* CrB-type YSi [Cmcm]: vdW-DF3-opt2 volume 21.4 Å³/atom